Computed values

We ran MACE-MPA-0 (machine-learned potential) on Ag₂Ga₂SeS₃ (P1, #1) (P1 configuration, 50% heteroatomic pairs) and found that its V/N is 23.6 Å³/atom.
When Sn₃P₄ (P6₃/m, #176) is calculated with PET-OMat-S (machine-learned potential), the formation energy is 0.23 eV atom⁻¹.
We ran PBE on HfTi2VO8 (Cm) (-3% biaxial strain in the (001) plane) and found that its a-axis length is 12.06 angstrom, its lattice parameter b is 3.723 angstrom, its cell length c is 6.844 angstrom, its D_calc is 5.099 g/cc, its avg. NN distance rNN is 1.859 angstrom and its shortest bond length from Hf to its first coordination sphere is 1.949 angstrom.
We ran PBEsol on TiHfCN (R-3m, #166) (-1% [11-20] uniaxial strain) and found that its mean transverse normal strain is 0.221 %.